Calculated properties

- amorphous HfO2 surface with an OH density of 6.7 nm⁻², dicarbonyl(cyclopentadienyl)cobalt adsorbed, A = 1.19 nm², P = 10 Pa: transition-state theory on ωB97M-V//r²SCAN+rVV10 (remark: not checked against measurements; one patch of a glass that a learned potential made) log10(θ) at adsorption-desorption equilibrium for the intact molecule, 250 °C, reactions ignored -5.0
- amorphous SiO2 surface with an OH density of 4.1 nm⁻², (ethylcyclopentadienyl)(pyrrolyl)ruthenium adsorbed on a full inhibitor layer of (dimethylamino)trimethylsilane (bound by SiMe3(NMe2) + H* → SiC3H9* + C2H7N; 2.8 per nm²), A = 1.45 nm², P = 10 Pa: transition-state theory on HSE06-D3(BJ)//r²SCAN+rVV10 (remark: not checked against measurements; one patch of a glass that a learned potential made; the slab has a lower form; with estimated vibrations) log10(θ) at adsorption-desorption equilibrium for the intact molecule, 250 °C, reactions ignored -8.4
- hydroxylated monoclinic ZrO2 (-111) surface with a bridging OH density of 4.5 nm⁻², MoCl5 adsorbed on a full inhibitor layer of butanal (bound by butanal + H* → C4H9O*; 3.0 per nm²), less one molecule per cell,, A = 1.33 nm², P = 10 Pa: transition-state theory on optB88-vdW//r²SCAN+rVV10 (remark: not checked against measurements; with estimated vibrations) log10(θ) at adsorption-desorption equilibrium for the intact molecule, 400 °C, reactions ignored -2.4
- β-Si3N4(0001) with Si-H and NH surface densities of 6.0 and 6.0 nm⁻², (cyclopentadienyl)tris(dimethylamido)hafnium adsorbed, A = 1.50 nm², P = 10 Pa: transition-state theory on HSE06-D3(BJ)//r²SCAN+rVV10 (remark: not checked against measurements) log10(θ) at adsorption-desorption equilibrium for the intact molecule, 250 °C, reactions ignored -6.8
- bare platinum(111), MoCl5 adsorbed on a full inhibitor layer of pyridine (bound by pyridine → C5H4N* + ½ H2; 4.2 per nm²), less one molecule per cell,, A = 1.67 nm², P = 10 Pa: transition-state theory on rev-vdW-DF2//r²SCAN+rVV10 (remark: not checked against measurements; the inhibitors move aside, over an unknown barrier; with estimated vibrations) log10(θ) at adsorption-desorption equilibrium for the intact molecule, 400 °C, reactions ignored -2.7
- bare tungsten(110), bis(cyclopentadienyl)dihydridomolybdenum adsorbed on a full inhibitor layer of butanethiol (bound by BuSH → C4H9S* + ½ H2; 6.1 per nm²), A = 1.48 nm², P = 10 Pa: transition-state theory on r²SCAN+rVV10 (remark: not checked against measurements; with estimated vibrations) log10(θ) at adsorption-desorption equilibrium for the intact molecule, 250 °C, reactions ignored -10.5
- TiN(100) (clean surface), MoO2Cl2 adsorbed on a full inhibitor layer of 2,2,6,6-tetramethyl-3,5-heptanedione (enol) (bound by Hthd → C11H19O2* + ½ H2; 1.7 per nm²), A = 1.78 nm², P = 10 Pa: transition-state theory on optB88-vdW//r²SCAN+rVV10 (remark: not checked against measurements; it binds more strongly between the inhibitors; its electronic state is in doubt; the adsorbed precursor is ionized, so this holds only at about one per cell; with estimated vibrations) log10(θ) at adsorption-desorption equilibrium for the intact molecule, 400 °C, reactions ignored -3.3
- bare Mo(110), tris(tert-butoxy)(hydroxy)silane adsorbed on a full inhibitor layer of aniline (bound by aniline → C6H6N* + ½ H2; 2.6 per nm²), less one molecule per cell,, 1.54 nm² cell, gas at 10 Pa: transition-state theory on optB88-vdW//r²SCAN+rVV10 (remark: not checked against measurements; with estimated vibrations) log10(θ) at adsorption-desorption equilibrium for the intact molecule, 250 °C, reactions ignored -1.4
- a-WO3 with 4.1 OH/nm² (W native oxide model), H2O adsorbed on a full inhibitor layer of trimethoxy(propyl)silane (bound by Si(nPr)(OMe)3 + H* → SiC5H13O2* + CH4O; 2.0 per nm²), A = 1.46 nm², P = 10 Pa: transition-state theory on r²SCAN+rVV10 (remark: this method missed its lab check on layers' densities and losses; one patch of a glass that a learned potential made) log10(θ) at adsorption-desorption equilibrium for the intact molecule, 250 °C, reactions ignored -7.6
- bare Cu(111), (tert-butylimido)tris(dimethylamido)tantalum adsorbed on a full inhibitor layer of aniline (bound by aniline → C6H6N* + ½ H2; 5.4 per nm²), less one molecule per cell,, 1.48 nm² cell, gas at 10 Pa: transition-state theory on optB88-vdW//r²SCAN+rVV10 (remark: not checked against measurements; with estimated vibrations) log10(θ) at adsorption-desorption equilibrium for the intact molecule, 250 °C, reactions ignored -7.9
- bare NiSi(010), in the setting Pnma, whose b is the shortest axis, (cyclopentadienyl)tris(dimethylamido)hafnium adsorbed, 1.13 nm² cell, gas at 10 Pa: transition-state theory on optB88-vdW//r²SCAN+rVV10 (remark: not checked against measurements; the slab has a lower form) log10(θ) at adsorption-desorption equilibrium for the intact molecule, 250 °C, reactions ignored -1.1
- bare Ir(111), HfCl4 adsorbed on a full inhibitor layer of (dimethylamino)trimethylsilane (bound by SiMe3(NMe2) → SiC5H14N* + ½ H2; 1.9 per nm²), less one molecule per cell,, 1.59 nm² cell, gas at 10 Pa: transition-state theory on rev-vdW-DF2//r²SCAN+rVV10 (remark: not checked against measurements; with estimated vibrations) log10(θ) at adsorption-desorption equilibrium for the intact molecule, 250 °C, reactions ignored 0.0
- amorphous TiO2 with 4.1 OH per nm², carrying the product of O-H* + Mo(PhEt)2 → O-Mo(PhEt)(PhEt·H)*, H2 adsorbed, 1.46 nm² cell, gas at 10 Pa: transition-state theory on optB88-vdW//r²SCAN+rVV10 (remark: not checked against measurements; one patch of a glass that a learned potential made; the precursor's own reaction is doubtful) log10(θ) at adsorption-desorption equilibrium for the intact molecule, 250 °C, reactions ignored -6.7
- bare Ru(0001), HfCl4 adsorbed on a full inhibitor layer of 1-hexene (bound by BuCHCH2 → C6H11* + ½ H2; 4.4 per nm²), 1.57 nm² cell, gas at 10 Pa: transition-state theory on optB88-vdW//r²SCAN+rVV10 (remark: not checked against measurements; with estimated vibrations) log10(θ) at adsorption-desorption equilibrium for the intact molecule, 250 °C, reactions ignored -6.9
- amorphous Al2O3 surface with an OH density of 7.2 nm⁻², diethylzinc adsorbed on a full inhibitor layer of aniline (bound by aniline + OH* → C6H6N* + H2O; 4.5 per nm²), less one molecule per cell,, A = 1.11 nm², P = 10 Pa: transition-state theory on r²SCAN+rVV10 (remark: not checked against measurements; crowded by its periodic images; one patch of a glass that a learned potential made; the slab has a lower form; with estimated vibrations) log10(θ) at adsorption-desorption equilibrium for the intact molecule, 250 °C, reactions ignored -7.7
- amorphous Ta2O5 with 4.7 OH per nm², carrying the product of O-H* + Ru(cymene)(chd) → O-Ru(cymene)(chd·H)*, H2 adsorbed, 1.27 nm² cell, gas at 10 Pa: transition-state theory on ωB97M-V//r²SCAN+rVV10 (remark: not checked against measurements; one patch of a glass that a learned potential made; the slab has a lower form) log10(θ) at adsorption-desorption equilibrium for the intact molecule, 250 °C, reactions ignored -7.6